DFT results

compound, case, theory, slab HOMO energy vs. vacuum before reaction [eV], lowest unoccupied orbital energy of the unreacted slab on the vacuum scale [eV], change in the slab's outward dipole per supercell on going from the initial surface to the saddle point [e Å]
α-cristobalite SiO₂(101) with a single-silanol density of 4.9 nm⁻², "reaction O-B(OMe)2* + H2O → O-B(OH)(OMe)* + MeOH (co-reactant's ligand exchange; following O-H* + B(OMe)3 → O-B(OMe)2* + MeOH; the grafted B is bonded to one O of the surface), periodic cell with a 1.63 nm² cross section", r2SCAN+rVV10, -7.38, -1.29, 0.03